| Crystal | Symmetry | System | Functional | Remark | Result | measured |
|---|---|---|---|---|---|---|
| Ga4Al4P5As3 | Cm | neutral As-on-P antisite (site 1 of 5), 32-atom cell, from the pure elements | DFT (r2SCAN) | - | formation enthalpy 0.17 eV | - |
| Cs₂S₃ (dicesium trisulfide) | Cmc2₁, no. 36 | - | DFT (PBE) | - | calculated bandgap 1.45 eV | - |
| Si2CGe | R3m | N substituting for C (site 2 of 2), 1 in 8 | DFT (PBE) | - | density of electronic states g(E) within roughly 0.4 eV on either side of the Fermi level 0.220 states/eV per atom | - |
| Ni₂GaSb | Pmn2₁, no. 31 | - | DFT (PBE) | - | density of electronic states g(E) within roughly 0.2 eV on either side of the Fermi level 0.314 states/eV per atom | - |
| 4H-stannic sulfide | - | freestanding sheet, 3L | PBE+D3(BJ) | - | average nearest-neighbor distance 2.582 angstrom; distance between the outermost atomic planes 14.66 angstrom; average layer-to-layer distance 5.846 angstrom | - |
| palladosilicide (dipalladium silicide) | - | gallium on the silicon site (GaSi) (site 2 of 2), with 16.7% gallium | LAK | - | density of electronic states g(E) within roughly 0.4 eV on either side of the Fermi level 0.275 states/eV per atom | - |
| Na₃LiAgCl₃Br₂(100) | Imm2, no. 44 | film 6.0 angstroms in thickness | DFT (PBEsol) | - | E_vac − E_CBM 3.57 eV | - |
| 1T-nickel ditelluride(10-10) | - | film 16.6 angstroms in thickness | DFT (PBEsol) | - | average nearest-neighbor distance 2.520 angstrom; vertical distance between the film's topmost and bottommost nuclei 15.19 angstrom; min. internuclear distance 2.492 angstrom | - |
| InMnH₃ | R3m, no. 160 | iron on the manganese site (FeMn), with 25% iron | r²SCAN+rVV10 | - | density of electronic states g(E) within roughly 0.4 eV on either side of the Fermi level 0.212 states/eV per atom; spin polarisation in the vicinity of the Fermi level 24.05 %; total spin moment per cell 4.816 μB; maximum local spin moment 1.476 μB | - |
| Mo₂SSe₃ | P3m1, no. 156 | antimony on the sulfur site (SbS) (site 2 of 2), 1/6 substitution | PBE+D3(BJ) | - | substitutional energy 2.29 eV | - |
| corundum-type In2O3 | R-3c | Pb substituting for In, 1 in 12 | DFT (r2SCAN) | - | unit-cell edge length a 5.557 angstrom; length of lattice vector c 14.66 angstrom; ⟨d⟩ from the doped site to its 6 NNs 2.314 angstrom; change in average atomic volume 1.903 % | - |
| SrBi2O6 | P-31m | (11-20) surface, 11.1 Å film | DFT (LDA) | - | E_vac − E_VBM 6.97 eV | - |
| VNbS₄ | Pm, no. 6 | freestanding sheet, 2L | DFT (LDA) | - | density of electronic states g(E) within roughly 0.2 eV on either side of the Fermi level 0.864 states/eV per atom; spin polarisation in the vicinity of the Fermi level -13.60 %; maximum local spin moment 0.470 μB | - |
| RbKBa₆ | P-6m2, no. 187 | - | DFT (LDA) | - | density of electronic states g(E) within roughly 0.4 eV on either side of the Fermi level 1.144 states/eV per atom | - |
| Te₅Se₇ | P1, no. 1 | neutral tellurium vacancy (VTe) (site 2 of 5), calculated in a cell of 36 atoms | PBEsol+D3(BJ) | - | calculated largest energy gap near the Fermi level 0.216 eV; calculated E_gap (HOMO-LUMO) 0.216 eV | - |
| Sr₂AlInSn₂ | P6₃mc, no. 186 | - | PET-MAD-S 1.6 (machine-learned potential) | - | G_Hill 24.58 GPa; isotropic Young's modulus in the Voigt–Reuss–Hill (VRH) scheme 60.79 GPa; maximum zone-centre phonon frequency ω_max of the modelled cell 262.1 cm^-1; alloy formation enthalpy from the P63/mmc parent compounds SrInSn and SrAlSn 9.294 meV per atom; polycrystalline Poisson's ratio ν (Hill average) 0.236; isotropic aggregate VP 3.749 km s⁻¹ | - |
| Fe₇Co | Im-3m, no. 229 | neutral iron vacancy (VFe) (next to 2 Co and 6 Fe), calculated in a cell of 32 atoms | DFT (PBE) | - | average nearest-neighbor outward relaxation at the defect site -0.075 angstrom; maximum displacement of a host atom from its unrelaxed position 0.086 angstrom | - |
| Sr2PbO4-type dicadmium stannate | - | - | HSE06@PBE | - | calculated bandgap 1.99 eV | - |
| GaAlBi2 | P3m1 | - | SevenNet-l3i5 (machine-learned potential) | - | bulk modulus B0 39 GPa | - |
| HfNbAl₆(010) | C2/m, no. 12 | film 5.8 angstroms in thickness | DFT (PBE) | - | electron work function 4.30 eV | - |
| WMoTe2S2 | - | sheet | PET-OMat-S (machine-learned potential) | - | formation enthalpy -0.52 eV per atom | - |
| Ag₄GeCS₆(010) | Cm, no. 8 | film 17.7 angstroms in thickness | hybrid DFT (HSE06) | - | calculated bandgap 1.62 eV | - |
| GeSiO₄ | I-4, no. 82 | boron on the silicon site (BSi), 1/5 substitution | DFT (PBE) | - | total spin moment per cell 1 μB; maximum local spin moment 0.197 μB | - |
| In6N5P | P3m1 | Sn substituting for In (site 2 of 6), 1 in 24 | DFT (PBEsol) | doubtful | substitutional energy 0.38 eV | - |
| ilmenite-type LiNbO3 | R-3 | N substituting for O, 1 in 24 | DFT (PBEsol) | - | total spin moment per cell 1 μB; maximum local spin moment 0.548 μB | - |
| InGaSeTe | R3m, no. 160 | freestanding sheet, 1L | DFT (LDA) | doubtful | E_vac − E_VBM 5.09 eV | - |
| SnGeSi₁₄ | P-42m, no. 111 | neutral silicon vacancy (VSi) (site 1 of 5), 32-atom host supercell, chemical potentials taken from the elemental phases | MACE-MPA-0 (machine-learned potential) | - | formation enthalpy 2.31 eV | - |
| Sn₂GeSi | P3m1, no. 156 | neutral tin antisite on the germanium site (SnGe) (next to 1 Si and 3 Sn), 32-atom host supercell, chemical potentials taken from the elemental phases | DFT (PBE) | doubtful: it includes the strain energy of another functional's geometry | formation enthalpy 0.43 eV | - |
| Hg₂Zn₂S₃Se | P3m1, no. 156 | - | Stillinger-Weber (force field) | - | lowest zone-center optical phonon frequency (negative if imaginary) 43.71 cm^-1 | - |
| fcc iridium(001) | Fm-3m, no. 225 | film 3.8 angstroms in thickness | DFT (PBEsol) | - | electron work function 5.83 eV | work function 5.67 eV (fcc, single crystal, (001) face) |
| ScInN₂ | P4/mmm, no. 123 | - | DFT (PBE) | doubtful | hole effective mass (harmonic mean over directions) 0.521 mₑ | - |
| Tl₄Se₃S | Fmm2, no. 42 | - | PET-OMat-S (machine-learned potential) | - | volume 29.8 A^3/atom | - |